First-principles data

crystal	system	functional	remark	energy of the heaped or upright form less the flat-lying form [eV]
adsorbed Ni cluster of size n = 4 on Ru(0001)	unreacted with the surface	RPBE	the same calculation in r2SCAN+rVV10 missed its lab check	1.05
Ir_6 on a bare (110)-oriented rutile TiO2 substrate	unreacted with the surface	HSE06+D3(BJ)//r2SCAN+rVV10	the same calculation in r2SCAN+rVV10 missed its lab check; the program warned about an electronic state; depends on the slab's thickness	-0.64
adsorbed Ir cluster of size n = 4 on Pt(111)	unreacted with the surface	DFT (PBEsol)	the same calculation in r2SCAN+rVV10 missed its lab check	0.39
adsorbed W cluster of size n = 5 on Mo(110)	unreacted with the surface	DFT (PBEsol)	the same calculation in r2SCAN+rVV10 missed its lab check	1.57
adsorbed Ti cluster of size n = 4 on Ir(111)	unreacted with the surface	DFT (PBEsol)	the same calculation in r2SCAN+rVV10 missed its lab check	3.27
adsorbed Bi cluster of size n = 6 on Ti(0001)	unreacted with the surface	DFT (PBEsol)	the same calculation in r2SCAN+rVV10 missed its lab check; a larger cell may hold a lower, longer shape; the program warned about an electronic state; the slab's magnetism may be an artefact	6.06
adsorbed Ag cluster of size n = 4 on Cu(100)	unreacted with the surface	RPBE	the same calculation in r2SCAN+rVV10 missed its lab check	0.61
In_6 on the (101) face of α-cristobalite SiO2, single silanol number 4.9 OH/nm²	unreacted with the surface	DFT (PBEsol)	the same calculation in r2SCAN+rVV10 missed its lab check; the flat form isn't level	-0.20
W_5 cluster on the clean Ta-terminated θ-TaN(0001) surface	unreacted with the surface	DFT (PBEsol)	the same calculation in r2SCAN+rVV10 missed its lab check; a larger cell may hold a lower, longer shape	1.29
cluster of 3 Ta atoms on adsorbate-free Si(100) in the p(2×2) buckled-dimer reconstruction	unreacted with the surface	r2SCAN+rVV10	this method missed its lab check; an atom lies within the surface; rests on an intact structure that is metastable against reacting with the surface; the flat form isn't level	1.78
a 3-atom Ag cluster on bare monoclinic HfO2(-111)	unreacted with the surface	rev-vdW-DF2	the same calculation in r2SCAN+rVV10 missed its lab check	0.13
2-atom molybdenum cluster supported on bare β-Si3N4(0001)	unreacted with the surface	r2SCAN+rVV10	this method missed its lab check; an atom lies within the surface; the surface is metastable, as it has a lower form; the flat form isn't level	-0.25
molybdenum cluster (n = 5) on a bare MgO(100) substrate	unreacted with the surface	DFT (PBEsol)	the same calculation in r2SCAN+rVV10 missed its lab check; the program warned about an electronic state; the flat form isn't level	-0.92
adsorbed nickel cluster of 6 atoms on single-layer WSe2	unreacted with the surface	HSE06+D3(BJ)//r2SCAN+rVV10	the same calculation in r2SCAN+rVV10 missed its lab check; the program warned about an electronic state; the flat form isn't level	-1.20
adsorbed Mo cluster of size n = 5 on W(110)	unreacted with the surface	RPBE	the same calculation in r2SCAN+rVV10 missed its lab check	1.76
a 3-atom Co cluster on graphene	unreacted with the surface	r2SCAN+rVV10	this method missed its lab check	-0.50
a 6-atom Pt cluster on bare α-Al2O3(0001)	unreacted with the surface	DFT (PBEsol)	the same calculation in r2SCAN+rVV10 missed its lab check; the flat form may be barely stable, or a saddle; the flat form isn't level	-0.10
Ni6 adsorbed on single-layer 1T-HfS2	unreacted with the surface	HSE06+D3(BJ)//r2SCAN+rVV10	the same calculation in r2SCAN+rVV10 missed its lab check; a larger cell may hold a lower, longer shape; rests on an intact structure that is metastable against reacting with the surface; the program warned about an electronic state; the flat form isn't level	0.81
Pt4/MoS2 monolayer, freestanding, with 1 in 16 top S atoms vacant	unreacted with the surface	HSE06+D3(BJ)//r2SCAN+rVV10	the same calculation in r2SCAN+rVV10 missed its lab check; the flat form isn't level	-0.63
rhodium cluster (n = 2) on a bare ZrN(100) substrate	unreacted with the surface	RPBE	the same calculation in r2SCAN+rVV10 missed its lab check; the program warned about an electronic state	1.75
a 4-atom Cu cluster on bare TiN(111), ending in Ti	unreacted with the surface	r2SCAN+rVV10	this method missed its lab check; the program warned about an electronic state; the slab's magnetism may be an artefact	1.33
platinum cluster (n = 4) on a bare AlN(10-10) substrate	unreacted with the surface	r2SCAN+rVV10	this method missed its lab check; a larger cell may hold a lower, longer shape	0.23
adsorbed Au cluster of size n = 6 on Rh(111)	unreacted with the surface	DFT (PBEsol)	the same calculation in r2SCAN+rVV10 missed its lab check; a larger cell may hold a lower, longer shape	0.61
silver cluster (n = 3) on a bare GaN(10-10) substrate	unreacted with the surface	DFT (PBEsol)	the same calculation in r2SCAN+rVV10 missed its lab check	0.61
Pd_3 supported on single-layer h-BN	unreacted with the surface	r2SCAN+rVV10	this method missed its lab check	-0.28
rhodium cluster (n = 6) on a bare NiAl(110) substrate	unreacted with the surface	r2SCAN+rVV10	this method missed its lab check; a larger cell may hold a lower, longer shape	0.95
adsorbed Ag cluster of size n = 3 on Al(111)	unreacted with the surface	r2SCAN+rVV10	this method missed its lab check	0.89
adsorbed tungsten cluster of 6 atoms on single-layer WS2	unreacted with the surface	HSE06+D3(BJ)//r2SCAN+rVV10	the same calculation in r2SCAN+rVV10 missed its lab check	-2.88
adsorbed Co cluster of size n = 4 on Ag(111)	unreacted with the surface	RPBE	the same calculation in r2SCAN+rVV10 missed its lab check	0.09